Simulation summary

At the RPBE//r2SCAN+rVV10 level, the etch step *AsH2 + *AsH → *As + AsH3(g) (AsH3 forming from AsH2 and a neighbouring AsH; once the site has reacted with 3 HBr) on bare (110) surface of In<sub>0.5</sub>Ga<sub>0.5</sub>As (supercell cross-section 1.46 nm²) (remark: not checked against measurements; a better way to the gas may need less; the alloy is an ordered stand-in; the product's form varies between like surfaces) shows a desorption energy of the gaseous product of -0.26 eV.

According to r2SCAN+rVV10, the reaction Ge(HCOO)* + HCOOH(g) → Ge(HCOO)2* + H* (on O) at a top Ge atom (originally bonded to 5 O) on bare rutile GeO2(110) (1.43 nm² cell) (remark: not checked against measurements; a state may be metastable; sensitive to the slab's thickness) has a reaction energy of the ligand's uptake of -0.16 eV.

According to PBEsol (partly with r2SCAN force constants) + T-matrix and Boltzmann transport, Mg on C's site in 3C-SiC in F-43m (neutral, Mg relaxed off the site, like an interstitial beside a vacancy, 1e20 defects/cm³) (remark: the same calculation in r2SCAN missed its lab check; may not be converged in the phonon mesh; from a small supercell, whose images affect the defect strongly) has a reduction of the lattice thermal conductivity at 300 K of 69 % and an added thermal resistivity at 300 K of 4.7 m K/kW.

According to r2SCAN ΔSCF on r2SCAN+rVV10 geometries, a surface Ru atom (bonded to 9 Ru, and to F of the adsorbate; 1.2 Å below the adsorbate-free surface's top heavy atom; one of 2 alike) beside intact adsorbed TiF4 on Ru(0001) slab with an ordered (2×2) overlayer of O adatoms in threefold hcp positions (¼ monolayer) (surface coverage 0.99 nm⁻²) (remark: its lab check passed, but had no case like this; a bond of the surface opens) has a core-level Ru 3d5/2 binding energy (from the Fermi level, calibrated to one measured line) of 279.77 eV, a core-level Ru 3d5/2 binding-energy shift (relative to the substrate's own line) of -0.22 eV, an initial-state part of the Ru 3d5/2 shift (relative to the substrate's own line) of -0.16 eV and a final-state (screening) part of the Ru 3d5/2 shift (relative to the substrate's own line) of -0.06 eV.

At the r2SCAN ΔSCF on r2SCAN+rVV10 geometries level, a surface Zn atom (bonded to 4 O; 1.4 Å below the adsorbate-free surface's top heavy atom) beside intact adsorbed ZnEt2 on hydroxylated wurtzite ZnO(0001) surface with 5.6 OH per nm² in bridge sites (surface coverage 0.92 nm⁻²) (remark: its lab check passed, but had no case like this; the slab has an unscreened polarization field; at best metastable, as a reacted form is lower; a bond of the surface opens) shows a final-state (screening) part of the Zn 2p3/2 shift (relative to the substrate's own line) of 0.14 eV.

At the HSE06 level, Hf-site Al adjacent to Hf-site Y in ferroelectric orthorhombic HfO<sub>2</sub> (charge -1, spin 1/2, about C1 symmetry, nucleus: O with 2 Hf at 2.05 to 2.09 Å and 1 Y at 2.13 Å, 2.93 Å from the atom with the most spin) (remark: this charge is never the stable one; the electron may be partly the host's own) shows a principal ¹⁷O hyperfine value (smallest in size) of -0.24 MHz, a principal ¹⁷O hyperfine value (middle in size) of -0.34 MHz, a principal ¹⁷O hyperfine value (largest in size) of -10.0 MHz and a core-polarization part of the isotropic ¹⁷O hyperfine coupling of 2.52 MHz.

At the LDA on PBEsol geometries level, randomly distributed substitutional S on Al sites in CuAl<sub>2</sub> in I4/mcm, tetragonal (6.2 defects per 100 lattice sites, i.e. 9% of the Al sublattice) (remark: many defects may have changed form on relaxing) shows a density of states at the Fermi level of 0.30 states/(eV atom).

According to r²SCAN, Si-site Cr in CoSi<sub>2</sub> in Fm-3m, cubic (element-rich limits at μ<sub>i</sub> = μ<sub>i</sub>(pure element) or where a vacancy formation energy reaches zero, other compounds neglected) (remark: not checked against measurements) has a solution energy (Co-rich, Cr from bulk Cr) of 0.29 eV and a solution energy (Si-rich, Cr from bulk Cr) of 0.91 eV.

According to r²SCAN, the 180° domain boundary on (21-30) in wurtzite CuBr (IDB* model, kink interval 2½ cells, step mechanism: kink motion, biaxial strain (in the plane perpendicular to the polarization axis): -3%) (remark: not checked against measurements; the functionals may have ended in unlike forms of the wall; a lower form on the path isn't counted) has a wall energy of -8.8 mJ/m².

According to r2SCAN+rVV10, N2 adsorbed on bare TiN(111), ending in Ti (coverage 1.08 per nm², intact) (remark: the slab's magnetism is unchecked; the slab's magnetism is probably much exaggerated) has a net Bader charge on the adsorbate of -1.85 e, a work function change on adsorption of 0.05 eV and a magnitude of the adsorbate's Hirshfeld spin moment of 0.02 μB.

At the r2SCAN+rVV10 level, (dimethylamino)trimethylsilane (DMATMS) adsorbed on the bare GaP(110) surface (intact molecule, surface coverage 0.80 nm^-2) shows a net Bader charge on the adsorbate of 0.09 e and a vacuum level shift on adsorption of -1.12 eV.

At the rev-vdW-DF2 level, hexafluoroacetylacetone (enol) adsorbed on bare Al(111) (coverage 0.91 per nm², intact) (remark: the same calculation in r2SCAN+rVV10 missed its lab check) shows an adsorption energy (negative if bound) of -1.74 eV.